With HISS, we obtain for CaMgSi₂Zn in #119 (using the CaAgZnSi₂ cell parameters) a mean density of states in a window of roughly ±0.2 eV centred on E_F of 0.145 states/eV per atom, a modulus of rigidity (Hill average) of 50.26 GPa, a VRH Young's modulus of 125.2 GPa, a stiffness matrix element C11 of 153.1 GPa, a stiffness matrix element C12 of 39.64 GPa and a stiffness matrix element C13 of 43.74 GPa.